Simulation summary

## In₃Ti₅ in Cmmm
PBEsol results
electronic density of states near the Fermi level (within about 0.2 eV): 1.216 states/eV per atom

## VRhTe in F-43m
WC results
magnetization M: 0.67 μB per atom